PBE+D4 predicts that trigonal Cd2SSe (P3m1) has a volume per atom of 26.9 Å^3/atom.